Calculated properties

ordered Hf0.5Zr0.5Se2 in I-4m2 / PBEsol (remark: without LO-TO splitting) / maximum zone-center phonon frequency (no LO-TO splitting): 205 cm-1
In3Ga2AlP6 in Cm, -1% uniaxial strain along [100] / r2SCAN / conduction-band effective mass: 0.15 mₑ